Computed values

- low-density amorphous InGaZnO$_{4}$ (5.24 g/cm³), Zn atom (bonded to 4 O; 3.73 Å from the defect) at an O vacancy (charge +2; the missing O was bonded to 1 In, 2 Ga and 1 Zn; nearest metals Ga at 1.9 Å, Ga at 2.0 Å, Zn at 2.1 Å, In at 2.5 Å and Zn at 3.7 Å): r2SCAN meta-GGA (remark: such values missed their lab check; a learned potential made the glass; includes a lasting rearrangement of the glass) electric quadrupole interaction constant C_Q(⁶⁷Zn) 24.0 MHz, quadrupolar asymmetry 0.17